Simulation summary

Q: What does r2SCAN+rVV10 give for NiThI in C2/m?
A: The real part of the dielectric function at 633 nm is 8.2 and the ε2 at 633 nm is 6.7.

Q: What does HSE give for Ac2Ti2O5S2 in I4/mmm?
A: The calculated energy band gap is 2.01 eV.

Task: estimate the r²SCAN result for intermetallic Hf6AuSn in Pm-3.
Answer: calculated energy band gap 0.00 eV

Q: What does r2SCAN shifted to the HSE06 gap give for neptunium niobium oxide (NpNbO4) in C2/c?
A: The n(589 nm) at 17° from c is 2.36, the nb(589 nm) is 2.75 and the 589 nm refractive index along an indicatrix axis inclined at 57° to a is 3.10.